First-principles data

one additional H atom incorporated in an amorphous TiSi matrix, in one cell, at the highest saddle of the easiest endless path, with nearby atoms Si 1.72, Ti 1.78, Ti 1.80 Å away
functional: DFT-r2SCAN
remark: a learned potential made the glass
Bader charge of H: -0.75 e
rough partial volume of H: 3.7 Å³
largest displacement of a host atom (one of Si): 0.30 Å

H interstitial in amorphous InGaZnO4, Zn-bound H in charge state 0, bond length 1.66 Å, min. H···O separation 1.96 Å
functional: DFT-r2SCAN
remark: a learned potential made the glass
Bader charge of H: -0.13 e